Simulation summary

DFT-r2SCAN gives high-pressure δ-vanadium pentoxide a heat of formation of -2.46 eV per atom. In experiments on V2O5 (Pmmn), the formation enthalpy is -373 kcal/mol (298 K).

DFT-PBEsol predicts that the (110) face of RuTa3 [Fm-3m, cubic] (thickness t = 9.0 Å) has a surface energy γ of 2.85 J m-2.

PET-MAD-S 1.6 (machine-learned potential) predicts that InTiHfN [P-3m1, trigonal] has a heat of formation of -1.18 eV per atom.

DFT-HSE06 predicts that the (11-20) face of MnNaCs2H6 [P-3m1, trigonal] (thickness t = 12.4 Å) has an electron affinity χ of 1.37 eV.

DFT-r2SCAN gives a (010) thin film of manganese orthogermanate (thickness ~14 Å, Mg replacing the outermost Mn atoms) an electron affinity χ of 3.38 eV.

DFT-HSE06 predicts that a Fe substitutional on Pt (next to 6 Zn) in Zn5Pt5La2 [Pmmm, orthorhombic] (1 of 10 replaced) has a DOS near EF (about ±0.4 eV) of 0.381 states/eV per atom, a spin polarization around the Fermi energy of -1.65 %, a cell spin magnetic moment of 3.607 μB and a maximum local spin moment of 3.562 μB.

DFT-r2SCAN predicts that the (100) surface of BaAgGa3 [I4mm] (9.0 Å film) (remark: doubtful) has a DOS near EF (about ±0.2 eV) of 0.584 states/eV per atom.

MACE-MPA-0 (machine-learned potential) gives Ti4Pd3Ni [Cm, monoclinic] (remark: doubtful) a heat of formation of -0.48 eV per atom.

DFT-PBEsol gives the (010) surface of SrCF [C2/m] (10.2 Å film) an IP of 4.51 eV.

PET-OMat-S (machine-learned potential) predicts that NiY2Ge [P21/m, monoclinic] has a VRH shear modulus G of 35.90 GPa, a modulus of elasticity (Hill average) of 92.82 GPa, a ν (Hill average) of 0.293, a polycrystalline longitudinal sound velocity of 4.560 km s⁻¹, a transverse sound velocity vt of the polycrystalline aggregate of 2.469 km s⁻¹ and a ΘD (elastic) of 293.7 K.

LAK predicts that a Sc substitutional on Mg in magnesium metasilicate post-perovskite [Cmcm, orthorhombic] (1 of 6 replaced) has a cell spin magnetic moment of 1 μB and a maximum local spin moment of 0.756 μB.

AM05 gives a neutral Li interstitial defect in PbLaCsF6 [P3, trigonal] (calculated in a cell of 27 atoms) a cell spin magnetic moment of 1 μB and a maximum local spin moment of 0.065 μB.

DFT-HSE06 predicts that W substituting for Ta in Zr2TaRh [P4/mmm] (1 in 8) (remark: doubtful: it includes the strain energy of another functional's geometry) has a substitutional energy of 0.11 eV.

HSE06+D3 predicts that a sheet of In2SeS [P63mc] (4 layers) has an electron affinity χ of 4.33 eV.

HSE12 gives In3GaZn8La3 [P1, triclinic] (two solute atoms near each other) (remark: doubtful: it includes the strain energy of another functional's geometry) an E_int of the pair (< 0 for attraction) of 0.048 eV.

DFT-PBEsol gives an Al substitutional on Ga in GaIrCa2O6 [C2/m, monoclinic] (1 of 4 replaced) a DOS near EF (about ±0.4 eV) of 0.476 states/eV per atom, a spin polarization around the Fermi energy of -24.47 %, a cell spin magnetic moment of 6.49 μB and a maximum local spin moment of 0.734 μB.